Q: What does LDA give for MoNbSe4 [Pmmn]?
A: The calculated band-gap energy is 0.00 eV.